## trigonal IrZn4C3 (iridium zinc carbide) [P-3]
DFT-r2SCAN results
mass density: 8.25 g/cm^3
decomposition energy ΔE_d (compound minus competing phases): 79 meV per atom
cohesive energy (E_coh): 4.56 eV atom⁻¹
total density of states (TDOS) at E_F: 0.23 per eV per atom

## orthorhombic CaOs2O6 (calcium osmium oxide) [Pnma]
DFT-r2SCAN results
heat of formation: -1.7 eV atom⁻¹

## Sr3MgIrO6 [R-3c]
DFT-r2SCAN results
mass density: 6.41 g/cm^3
cohesive energy (E_coh): 5.34 eV atom⁻¹

## orthorhombic BiVO4 (bismuth vanadium oxide) [Ama2]
DFT-r2SCAN results
mass density: 7.07 g/cm^3
decomposition energy ΔE_d (compound minus competing phases): 69 meV per atom
cohesive energy (E_coh): 5.10 eV atom⁻¹
measured: BiVO4 (pucherite, Pbcn): density = 6.63 g/cm³ (calculated from unit cell, X-ray)

## Cu2Cd2O5 [I41/amd]
DFT-r2SCAN results
mass density: 6.33 g/cm^3
decomposition energy ΔE_d (compound minus competing phases): 130 meV per atom
cohesive energy (E_coh): 3.51 eV atom⁻¹

## Zn3Te2Se [Cc]
r²SCAN+rVV10 results
modulus of elasticity in shear: 27 GPa
Young's modulus: 69 GPa

## BaSrAu2As2 [Pmma]
r²SCAN+rVV10 results
incompressibility: 63 GPa

## HgNiO2 [P63/mmc]
r²SCAN+U results
maximum local magnetic moment: 1.69 μB
magnetization: 0.00 T
energy change from FM to the most stable non-FM ordering: -17.2 meV per magnetic atom

## orthorhombic Sr3O2(SO4) [Cmc21]
DFT-r2SCAN results
mass density: 3.82 g/cm^3
decomposition energy ΔE_d (compound minus competing phases): 110 meV per atom
cohesive energy (E_coh): 5.07 eV atom⁻¹

## cubic Mn2P (manganese phosphide) [Fm-3m]
DFT-r2SCAN results
modulus of elasticity in shear: 61 GPa
Young's modulus: 142 GPa

## orthorhombic CaAgCoF6 (calcium silver cobalt fluoride) [Pca21]
r²SCAN+U results
magnetization M: 0.0 Bohr magnetons per atom

## tetragonal TlAuS2 (thallium gold sulfide) [P4/mbm], (110)-oriented surface
DFT-r2SCAN results
E_vac − E_VBM: 4.1 eV